First-principles data

* monoclinic Tl₂PbSiS₄ (Cm, #8): HSE computed least direct gap 1.89 eV
* vacancy-ordered double perovskite rubidium hexabromopalladate: HSE computed least direct gap 1.32 eV
* monoclinic Sn(NH₃)Br₂ (Cm, #8): HSE computed least direct gap 3.41 eV
* hexagonal potassium arsenide (K₃As) (P6₃/mmc, #194): HSE computed least direct gap 0.74 eV
* monoclinic Ba₈CdTe₃O₁₈ (P2₁/c, #14): r²SCAN computed least direct gap 2.65 eV
* orthorhombic SrAlHO₂ (Ima2, #46): r2SCANh computed least direct gap 4.15 eV, density 4.47 g/cm³
* GePBr7 (R3): HSE computed least direct gap 2.26 eV
* orthorhombic HgZnAs₄ (F222, #22): HSE computed least direct gap 0.89 eV
* cubic Cs₂KSbBr₆ (Fm3̄m, #225): HSE computed least direct gap 3.59 eV
* triclinic Zn₃PoBr₄ (P1, #1): HSE computed least direct gap 3.16 eV
* monoclinic GaB₂F₇ (C2, #5): HSE computed least direct gap 6.52 eV
* orthorhombic stannous oxide (SnO) (Cmcm, #63): HSE computed least direct gap 2.35 eV; vs observed: SnO (P4/nmm): smallest direct gap = 2.27 eV
* orthorhombic thallium(I) perrhenate (TlReO₄) (Cmc2₁, #36): HSE computed least direct gap 4.48 eV
* cubic Cs₂KLuF₆ (Fm3̄m, #225): HSE computed least direct gap 8.50 eV
* tetragonal MgHg₂F₄ (I4mm, #107): HSE computed least direct gap 3.92 eV, computed band gap with spin-orbit coupling 2.61 eV
* trigonal polonium dioxide (PoO₂) (P3̄m1, #164): HSE computed least direct gap 2.70 eV
* tetragonal Hg₂AlF₅·2H₂O (I4cm, #108): HSE computed least direct gap 4.38 eV
* tetragonal CsAl₃ (I4̄m2, #119): HSE computed least direct gap 0.49 eV
* MoSiN2S (P3m1): r²SCAN computed least direct gap 2.29 eV
* tetragonal InSn₂Cl₅ (I4/mcm, #140): HSE computed least direct gap 3.74 eV
* TlSeH (P4/nmm): r²SCAN computed least direct gap 1.26 eV
* PbSnI4 (P21/m): HSE computed least direct gap 2.09 eV, computed band gap with spin-orbit coupling 1.69 eV
* Ag3AsI6 (R3): HSE computed least direct gap 2.38 eV
* monoclinic CsSbSe₂ (P2₁/c, #14): HSE computed least direct gap 1.97 eV
* 2H-niobium disulphide: r2SCAN+rVV10 computed least direct gap 0.28 eV
* orthorhombic Ge₃SiO₈ (Cmmm, #65): HSE computed least direct gap 4.53 eV, density 5.83 g/cm³, energy above competing phases 60 meV/atom
* tetragonal CsRbCl₂ (P4/mmm, #123): HSE computed least direct gap 6.60 eV
* trigonal CaCuInP₂ (P3m1, #156): HSE computed least direct gap 0.65 eV, density 4.46 g/cm³
* NaLiZnCl4 (Pc): r²SCAN computed least direct gap 5.42 eV
* Be(BF4)F (C2): r2SCAN+rVV10 computed least direct gap 9.11 eV
* rhombohedral CaMgTe₂ (R3̄m, #166): HSE computed least direct gap 3.24 eV
* Sr2OI2 (Ibam): HSE computed least direct gap 4.51 eV, computed band gap with spin-orbit coupling 4.13 eV